{"formula": "NH2NH adsorbed on the (110) face of molybdenum already covered with 1.7 cyclopentadienyl ligands per square nanometer", "case": "1.75 nm² cell", "xc": "optB88-vdW//rev-vdW-DF2", "remark": "the same calculation in rev-vdW-DF2 missed its lab check on clean surfaces; the clean surface's cell may differ in width", "adsorption energy relative to that on the clean surface (positive = destabilized) [eV]": 0.24}
{"formula": "SiH3SiH2 on Ru(0001) with 11.8 preadsorbed O atoms per nm²", "case": "1.02 nm² cell", "xc": "r²SCAN+rVV10//rev-vdW-DF2", "remark": "the same calculation in rev-vdW-DF2 missed its lab check on clean surfaces; an adsorbate has partly split; an adsorbed state may be short-lived", "adsorption energy relative to that on the clean surface (positive = destabilized) [eV]": 3.98}